BaCd$_3$O$_4$ in Pm$\bar{3}$m, No. 221 was studied in LDA, where its formation enthalpy equals -1.44 eV per atom.

Within PBE, fluorite-type LaH2 in Fm-3m (+1% biaxial strain in the (001) plane) is found to have an electronic density of states near the Fermi level (within about 0.2 eV) of 0.315 states/eV per atom, an average Fermi velocity of 5.164 10⁵ m/s, a ΔE vs. the undeformed cell of 0.771 meV per atom and a mean in-plane normal stress in the tension-positive convention of 0.821 GPa.